First-principles data

orthorhombic BaO3Ti, +2.25% [100]/[001] shear strain / rigid-ion Morse (force field) (remark: doubtful) / energy relative to the unstrained cell 2.644 meV/atom / shear stress 2.937 GPa
N2OZr2 (#139), biaxially strained by -0.8% in the (001) plane / SevenNet-l3i5 (machine-learned potential) / energy relative to the unstrained cell 1.126 meV/atom / mean in-plane stress, positive in tension -1.230 GPa
Li2O (Pnma), -1% uniaxial strain along [010] / rigid-ion Morse (force field) / energy relative to the unstrained cell 0.299 meV/atom / uniaxial stress, positive in tension -1.262 GPa
Bi2Cl2STe (#156), +2% strain applied along the [0001] axis / DFT-LDA / energy relative to the unstrained cell 0.575 meV/atom / uniaxial stress, positive in tension 0.377 GPa
AlCdGaSe3Te (#1), biaxially strained by +3% in the (100) plane / PET-MAD-S 1.6+D3(BJ) (machine-learned potential) / energy relative to the unstrained cell 10.22 meV/atom / mean in-plane stress, positive in tension 1.943 GPa
IrPtRhTi (#47), -3% strain applied along the [100] axis / PET-OMAD-S (machine-learned potential) / energy relative to the unstrained cell 12.23 meV/atom / uniaxial stress, positive in tension -8.909 GPa
PbTe (#194), +1.6% strain along [11-20], no Poisson relaxation / MS2 / energy relative to the unstrained cell 1.422 meV/atom / uniaxial stress, positive in tension 0.868 GPa
BeFH (#24), biaxially strained by -3% in the (100) plane / MS1 / energy relative to the unstrained cell 5.374 meV/atom / mean in-plane stress, positive in tension -2.175 GPa
NiAs-type MgSe, biaxially strained by +1.5% in the (0001) plane / MS0 / energy relative to the unstrained cell 4.212 meV/atom / mean in-plane stress, positive in tension 2.230 GPa
alpha-GeTe (R3m), -0.5% uniaxial strain along [1-100] / WC / energy relative to the unstrained cell 0.161 meV/atom / uniaxial stress, positive in tension -0.392 GPa
MoP2 (#12), biaxially strained by -3% in the (001) plane / HISS / energy relative to the unstrained cell 36.78 meV/atom / mean in-plane stress, positive in tension -14.69 GPa
Mg5Te6Zn (#162), -2% strain applied along the [0001] axis / GGA-PBEsol / energy relative to the unstrained cell 2.601 meV/atom / uniaxial stress, positive in tension -1.638 GPa
1T-HfS2, +1.5% equibiaxial strain in (0001), other strain components zero / DFT-LDA / energy relative to the unstrained cell 4.614 meV/atom / mean in-plane stress, positive in tension 2.537 GPa
ordered Sn0.5Ge0.5Se2 (#12), biaxially strained by +1.5% in the (100) plane / DFT-LDA / energy relative to the unstrained cell 3.180 meV/atom / mean in-plane stress, positive in tension 1.369 GPa
Al2NP (#26), -4.5% strain along [010], no Poisson relaxation / GGA-PBEsol / energy relative to the unstrained cell 20.01 meV/atom / uniaxial stress, positive in tension -9.698 GPa
AsIn4N3 (#156), -3.6% strain applied along the [0001] axis / PET-OMat-S (machine-learned potential) / energy relative to the unstrained cell 9.046 meV/atom / uniaxial stress, positive in tension -4.181 GPa
GeSi2 (#164), biaxially strained by +3% in the (0001) plane / GFN1-xTB (tight binding) / energy relative to the unstrained cell 19.52 meV/atom / mean in-plane stress, positive in tension 4.268 GPa
Cd3Mg2Se3Te2 (#160), -1.2% strain applied along the [0001] axis / SevenNet-0 (machine-learned potential) / energy relative to the unstrained cell 0.668 meV/atom / uniaxial stress, positive in tension -0.564 GPa
AlCuMg2Se4 (#121), biaxially strained by +3% in the (100) plane / SOGGA / energy relative to the unstrained cell 6.655 meV/atom / mean in-plane stress, positive in tension 1.498 GPa
B4N3P (#8), -1.5% equibiaxial strain in (001), other strain components zero / r²SCAN / energy relative to the unstrained cell 8.533 meV/atom / mean in-plane stress, positive in tension -12.29 GPa
Ta3Sn (Pm-3n), -2.4% biaxial strain in the (001) plane / PET-OMat-S (machine-learned potential) / energy relative to the unstrained cell 18.39 meV/atom / mean in-plane stress, positive in tension -7.127 GPa
MgYAuGa (F-43m), +2% uniaxial strain along [110] / DFT-LDA / energy relative to the unstrained cell 2.298 meV/atom / uniaxial stress, positive in tension 1.820 GPa
SrCu2Te2 (I4/mmm), -1.2% uniaxial strain along [100] / r²SCAN / energy relative to the unstrained cell 1.039 meV/atom / uniaxial stress, positive in tension -1.140 GPa
O3W (#113), -2.25% equibiaxial strain in (100), other strain components zero / r2SCAN+rVV10 (remark: doubtful: the cells may differ in a second way, such as a distortion that only some of them made, so their differences needn't come from the stated change) / energy relative to the unstrained cell 7.879 meV/atom
Cd4ZnSeTe4 (I-4m2), -2.25% biaxial strain in the (001) plane / r²SCAN / energy relative to the unstrained cell 4.830 meV/atom / mean in-plane stress, positive in tension -1.082 GPa
Ga2Al2As3Sb (C2), -3% biaxial strain in the (001) plane / PET-OMAD-S+D3(BJ) (machine-learned potential) / energy relative to the unstrained cell 15.79 meV/atom / mean in-plane stress, positive in tension -3.643 GPa
CuGa3In2O6 (#12), biaxially strained by +3% in the (001) plane / HSE (remark: doubtful: this method may have relaxed the cell to another structure than the given one) / energy relative to the unstrained cell 8.411 meV/atom / mean in-plane stress, positive in tension 4.074 GPa
O5Ta2 (#59), -3% strain applied along the [010] axis / GAM / energy relative to the unstrained cell 8.526 meV/atom / uniaxial stress, positive in tension -6.255 GPa
Ca3OSi (#74), -1.2% strain applied along the [010] axis / GGA-PBEsol / energy relative to the unstrained cell 1.089 meV/atom / uniaxial stress, positive in tension -1.484 GPa
Sc3GaAlN5 (R3m), +3% uniaxial strain along [0001], other dimensions held / PET-OMat-S (machine-learned potential) / energy relative to the unstrained cell 10.56 meV/atom / uniaxial stress, positive in tension 8.382 GPa
lonsdaleite Si, +1.5% equibiaxial strain in (0001), other strain components zero / PET-OMat-S (machine-learned potential) / energy relative to the unstrained cell 6.403 meV/atom / mean in-plane stress, positive in tension 3.112 GPa
sphalerite TeZn, +1.5% strain applied along the [111] axis / rMS-RPBEl / energy relative to the unstrained cell 2.240 meV/atom / uniaxial stress, positive in tension 1.508 GPa